[r2SCAN meta-GGA] barium triselenide (BaSe3) (P-42_1m): lowest optical-branch frequency at the BZ center (negative for an imaginary mode) = 57.77 cm-1
[DFT (PBEsol)] TaNbRu6 (P4/mmm): lowest optical-branch frequency at the BZ center (negative for an imaginary mode) = 112.2 cm-1
[DFT (PBE)] YInN2 (R-3m): lowest optical-branch frequency at the BZ center (negative for an imaginary mode) = 102.5 cm-1
[PET-OMAD-S (machine-learned potential)] NbAs (I41md), -1% biaxial strain in the (001) plane: lowest optical-branch frequency at the BZ center (negative for an imaginary mode) = 139.8 cm-1
[DFT (PBEsol)] Sc3GaAlN5 (Cm): lowest optical-branch frequency at the BZ center (negative for an imaginary mode) = 100.1 cm-1, average ε∞ = 9.222, n_avg (long-wavelength limit, mean over directions) = 3.037
[WC] HfWO5 (Pmma): lowest optical-branch frequency at the BZ center (negative for an imaginary mode) = -160.2 cm-1
[DFT (PBE)] lutetium orthoniobate (LuNbO4) (P-4m2): lowest optical-branch frequency at the BZ center (negative for an imaginary mode) = -185.1 cm-1
[GFN1-xTB (tight binding)] hexagonal-diamond germanium (P6_3/mmc), biaxially strained by +2.4% in the (0001) plane, cell otherwise fixed: lowest optical-branch frequency at the BZ center (negative for an imaginary mode) = 51.15 cm-1